First-principles data

When SrCa₃Ni₈ (space group #160) is calculated with DFT-r2SCAN, the nearest neighbours (Ni–Ni) is 2.51 Å, the nearest neighbours (Ca–Ni) is 2.92 Å and the nearest neighbours (Sr–Ni) is 2.98 Å.